First-principles data

monoclinic VSnAgO<sub>5</sub> in C2/c, No. 15 by r²SCAN → Ag 4d electron count per atom (filled states) 9.9, occupied Ag 4d band center relative to the valence band maximum -1.27 eV, Sn 5s electron count per atom (filled states) 0.6, occupied Sn 5s band center relative to the valence band maximum -7.47 eV, Sn 5p electron count per atom (filled states) 0.8, occupied Sn 5p band center relative to the valence band maximum -5.03 eV
monoclinic Ga<sub>3</sub>W<sub>2</sub>Ta<sub>4</sub>C<sub>3</sub> in C2/c, No. 15 by r²SCAN → Ga 4p electron count per atom (filled states) 2.2, centroid of the occupied Ga 4p PDOS (E<sub>F</sub> = 0) -3.80 eV, C 2p electron count per atom (filled states) 3.2, centroid of the occupied C 2p PDOS (E<sub>F</sub> = 0) -5.82 eV
trigonal Zn<sub>2</sub>MgLaSi<sub>2</sub> in P-3m1, No. 164 by r²SCAN → Si 3p electron count per atom (filled states) 3.7, centroid of the occupied Si 3p PDOS (E<sub>F</sub> = 0) -3.17 eV
tetragonal Ga<sub>3</sub>Pt<sub>4</sub>TaCa<sub>2</sub> in P-4m2, No. 115 by r²SCAN → Ta 5d electron count per atom (filled states) 4.0, centroid of the occupied Ta 5d PDOS (E<sub>F</sub> = 0) -2.90 eV, Pt 5d electron count per atom (filled states) 9.0, centroid of the occupied Pt 5d PDOS (E<sub>F</sub> = 0) -3.94 eV, Ga 4s electron count per atom (filled states) 1.3, centroid of the occupied Ga 4s PDOS (E<sub>F</sub> = 0) -7.04 eV